KLaFe2O6 (space group P4/mmm), Zn substituting for Fe, 1 in 8 / PBEsol+DMFT / maximum long-time d-shell magnetic moment in the paramagnetic phase: 3.881 μB / max. d-shell μ_inst: 4.024 μB
Mg2VO3 (space group Immm), S substituting for O (site 2 of 2), 1 in 18 / r2SCAN+rVV10 / total magnetic moment per cell: 0.000 μB / largest local magnetic moment (spin contribution): 2.285 μB
Sr8Bi4OF2 (space group I4/mmm), Sn substituting for Bi (14-fold site), 1 in 8 / DD-RSH-CAM / computed energy separation between the highest filled and lowest empty states: 0.000 eV
Cu4Ti3Ge2 (space group P31m), neutral Cu on the Ti site, supercell size: 27 atoms / DFT-HSE06 / electronic DOS in a window of about ±0.4 eV centered on the Fermi energy: 0.371 states/eV per atom
Cu7Pt5 (space group C2/m), neutral Pt vacancy (site 2 of 3), supercell size: 36 atoms / DFT-r2SCAN / average outward breathing displacement of the defect's nearest neighbours: -0.055 Å / greatest distance moved by any host atom: 0.090 Å
anticotunnite lithium oxide, (0 0 1) surface plane, t_film = 11.7 Å / DFT-HSE06 / computed electronic band gap: 3.89 eV; vs measured: bulk Li2O (Fm-3m): band gap 8.0 eV (single crystal)
Co5Fe2Si (space group Pbam) / HISS / electronic DOS in a window of about ±0.4 eV centered on the Fermi energy: 0.291 states/eV per atom / spin polarization near the Fermi level: -23.05 % / largest local magnetic moment (spin contribution): 3.265 μB
theta-tantalum nitride, Ni at the Ta position, on 1 of 18 sublattice sites / DFT-HSE06 / electronic DOS in a window of about ±0.4 eV centered on the Fermi energy: 0.093 states/eV per atom
Au3Pd2Ca2 (space group C2/m), (0 0 1) surface plane, t_film = 12.8 Å / DFT-r2SCAN / surface formation energy: 1.13 J m⁻²
FeRuTe4 (space group P2/m), neutral Te vacancy (4-fold site), 24-site supercell, all Δμ = 0 relative to the elemental phases / DFT-HSE06 (remark: doubtful: it includes the strain energy of another functional's geometry) / E_f: 3.53 eV
Bi2RhZr6 (space group P-62m), Ag at the Bi position, on 1 of 6 sublattice sites / DFT-PBEsol / substitution energy: 1.62 eV
AlIn5N5As (space group P3m1), Zn at the Al position, on 1 of 4 sublattice sites / DFT-PBEsol (remark: doubtful) / substitution energy: 1.98 eV
W2S3Te, V substituting for W (next to 5 S and 1 Te) in a sheet, 1 in 12 / DFT-HSE06 / computed largest eigenvalue gap in the neighborhood of the Fermi level: 0.895 eV / computed energy separation between the highest filled and lowest empty states: 0.389 eV / total magnetic moment per cell: 1 μB / largest local magnetic moment (spin contribution): 0.884 μB
Ti8CN4 (space group R-3m), neutral Ti vacancy (4-fold site), 26-site supercell, all Δμ = 0 relative to the elemental phases / DFT-r2SCAN / E_f: 4.17 eV
GaCuMn (space group P63/mmc), Fe at the Cu position, on 1 of 12 sublattice sites / BEEF-vdW (remark: doubtful: it includes the strain energy of another functional's geometry) / substitution energy: 0.10 eV
SnAgBa (space group P213) / HISS / electronic DOS in a window of about ±0.4 eV centered on the Fermi energy: 0.468 states/eV per atom
AlRb6Sb3 (space group P21/m), neutral Sb vacancy (8-fold site), supercell size: 40 atoms / r2SCAN+D4 / total magnetic moment per cell: 1 μB / largest local magnetic moment (spin contribution): 0.182 μB
SrCaNi4Sn2 (space group P-6m2), neutral Sr vacancy, 32-atom cell / DFT-r2SCAN / greatest distance moved by any host atom: 0.146 Å
TiSn3S5Se3 (space group P1), neutral Se vacancy (site 2 of 3), 24-atom cell / r2SCAN-L / electronic DOS in a window of about ±0.4 eV centered on the Fermi energy: 0.174 states/eV per atom
Pt5MgP (space group P4/mmm), Ag at the Mg position, on 1 of 4 sublattice sites / DFT-HSE06 / substitution energy: 3.29 eV
CuAgIn12Bi2 (space group I4/mmm) / DFT-r2SCAN / density ρ: 8.022 g/cm^3 / average nearest-neighbor distance: 3.122 Å / lattice constant a: 6.887 Å / c lattice constant: 17.17 Å / mean interatomic distance between silver and its 12 nearest neighbouring atoms: 3.298 Å / mean interatomic distance between copper and its 12 nearest neighbouring atoms: 3.154 Å
RuSe2 (space group C2/m) / PET-OMat-S (machine-learned potential) (remark: doubtful: it includes the strain energy of another functional's geometry) / formation energy: -0.32 eV atom⁻¹; vs measured: RuSe2 (Pa-3): formation enthalpy -175.3 kJ/mol (298.15 K, weighted average of second- and third-law evaluations, selenium vapour pressure)
AlAu (space group P4/nmm), (0 0 1) surface plane, t_film = 10.5 Å / DFT-PBEsol / surface formation energy: 1.05 J m⁻²
Ni3Co4 (space group P63/m), (0001) surface plane, t_film = 9.9 Å / DFT-HSE06 / workfunction: 4.68 eV
PtCuCaO4 (space group Imma), Ag at the Cu position, on 1 of 4 sublattice sites / WC (remark: doubtful: the moment doesn't fit the electron count, so bands are partly filled on this k-mesh) / computed largest eigenvalue gap in the neighborhood of the Fermi level: 0.258 eV / computed energy separation between the highest filled and lowest empty states: 0.000 eV
YbLaSeS2 (space group Cmc21) / DFT-PBEsol / longitudinal sound speed in the polycrystalline material: 4.509 km/s / aggregate shear-wave velocity VS: 2.455 km/s / Debye temperature from elastic constants: 283.4 K
Mo2W2ReS9Te (space group Cm) / r2SCAN+D3(BJ) / volume per atom: 18.9 A^3/atom
Ir6CrV (space group P-6m2), Co at the Ir position (site 2 of 2), on 1 of 18 sublattice sites / DFT-r2SCAN / substitution energy: 0.68 eV
TaNbCl6Br2 (space group C2) / HSE06+D3 / mean interatomic distance between niobium and its 6 nearest neighbouring atoms: 2.467 Å / mean interatomic distance between tantalum and its 6 nearest neighbouring atoms: 2.449 Å
Y2CsBr7 (space group Cmmm) / DFT-HSE06 / computed electronic band gap: 4.09 eV
edgarite (Nb3FeS6) (space group P6322), Cr substituting for Fe, 1 in 4 / DFT-r2SCAN (remark: doubtful: the run may have ended in a false, metastable or unconverged electronic or spin state) / substitution energy: -1.48 eV
TaNbMo2C2 (space group P3m1), Sc substituting for Ta, 1 in 4 / DFT-r2SCAN / substitution energy: 0.01 eV